First-principles data

rev-vdW-DF2 gives a neutral tungsten-on-selenium antisite (site 2 of 4) in trigonal WSSe (P3m1, trigonal) (cell size N_atoms = 36) (remark: doubtful: the moment doesn't fit the electron count, so bands are partly filled on this k-mesh) a total spin moment ms of the cell of 0.730 μ_B and a largest local magnetic moment (spin contribution) of 0.282 μ_B. RPBE gives a neutral O vacancy (next to 3 Al) in GaAlO3 (Cm) (30-atom cell, from the pure elements) (remark: doubtful: it includes the strain energy of another functional's geometry) a formation energy E_f of 6.1 eV.